Computed values

Crystal, Space group, Functional, Enthalpy of formation [eV atom⁻¹]
Al2C2Hf5Zr, "Amm2, No. 38", PET-OMat-S (machine-learned potential), -0.6